Task: estimate the PBEsol on HSE06 geometries result for a Ga–Y defect pair (Ga(Hf)–Y(Zr)) in HZO (HfZrO4) (space group Pc) (polar orthorhombic phase, Hf and Zr in alternate (001) planes, charge -1, spin 1/2, about C1 symmetry, nucleus: Zr with 7 O at 2.00 to 2.30 Å, 3.15 Å from the atom with the most spin) (remark: this charge is never the stable one; the isotropic part lacks core polarization).
Answer: ⁹¹Zr anisotropic hyperfine coupling constant b (A∥ = a + 2b) -0.28 MHz

Task: estimate the PBEsol on HSE06 geometries result for a C–Sc defect pair (C(O)–Sc(Zr)) in monoclinic zirconium oxide (space group P21/c) (charge +1, spin 1, on the O site with 3 Zr at a mean 2.09 Å, about C1 symmetry, nucleus: Zr with 6 O at 2.04 to 2.33 Å and 1 C at 2.46 Å, 2.46 Å from the atom with the most spin) (remark: the isotropic part lacks core polarization).
Answer: ⁹¹Zr anisotropic hyperfine coupling constant b (A∥ = a + 2b) -5.32 MHz